First-principles data

## BN (F-43m), B on the N site, charge -1, spin 1/2, about C3v symmetry, nucleus: B with 3 N at 1.55 Å and 1 B at 1.73 Å, 1.73 Å from the atom with the most spin
r2SCAN on HSE06 geometries results
remark: in a test radical the isotropic part was over 25% off the all-electron value
isotropic ¹¹B hyperfine coupling a: 192 MHz
axial ¹¹B hyperfine coupling b (A∥ = a + 2b): 30.4 MHz